Simulation summary

DFT-PBEsol predicts that WPt₂Al [P4/mmm] (remark: without LO-TO splitting) has a highest Γ-point phonon frequency of 322 cm^-1.

r²SCAN+D3(BJ) gives ZrSn₂S₃Se₃ [P3m1] ((0001) in-plane biaxial strain of +0.5%) (remark: without LO-TO splitting) a highest Γ-point phonon frequency of 328 cm^-1.

DFT-PBEsol predicts that KMgZnBO₃Br₂ [R3] (remark: without LO-TO splitting) has a highest Γ-point phonon frequency of 1254 cm^-1.

DFT (LDA) predicts that PdSnSb₂ [Cmmm] (remark: without LO-TO splitting) has a highest Γ-point phonon frequency of 191 cm^-1.

HISS predicts that Zn₂Cu [P4/nmm] ((001) in-plane biaxial strain of -1.2%) (remark: without LO-TO splitting) has a highest Γ-point phonon frequency of 210 cm^-1.

DFT-PBEsol predicts that CuInTe2 [I-42d] (-1% uniaxial strain along [100]) (remark: without LO-TO splitting) has a highest Γ-point phonon frequency of 182 cm^-1.

PET-OMat-S (machine-learned potential) gives HgZnSe₂ [Pmc2₁] (remark: without LO-TO splitting) a highest Γ-point phonon frequency of 201 cm^-1.

DFT (LDA) predicts that Ti₃Si [Pm-3n] (remark: without LO-TO splitting) has a highest Γ-point phonon frequency of 310 cm^-1.